Task: estimate the r2SCAN+rVV10 result for monoclinic AlCsP2S7 in C2.
Answer: magnitude of the Al quadrupole coupling constant 2.39 MHz, highest ν_NQR(Al) 0.707 MHz, principal component of the electric field gradient at the phosphorus site 3.16 ×10²¹ V/m² and EFG asymmetry parameter η at the P site 0.20

Task: estimate the r2SCAN+U result for Mn2V2O7 in P21/c.
Answer: magnitude of the V quadrupole coupling constant 6.61 MHz and highest ν_NQR(V) 1.36 MHz

Task: estimate the r2SCAN+rVV10 result for orthorhombic AlKNa2P2 in Ibam.
Answer: magnitude of the Na quadrupole coupling constant 5.02 MHz, highest ν_NQR(Na) 2.55 MHz, principal component of the electric field gradient at the aluminum site -0.063 ×10²¹ V/m², EFG asymmetry parameter η at the Al site 0.53, magnitude of the Al quadrupole coupling constant 0.223 MHz and highest ν_NQR(Al) 0.064 MHz

Task: estimate the r2SCAN+U result for monoclinic CsMo2O13P3 in P2/c.
Answer: magnitude of the Mo quadrupole coupling constant 2.17 MHz and highest ν_NQR(Mo) 0.618 MHz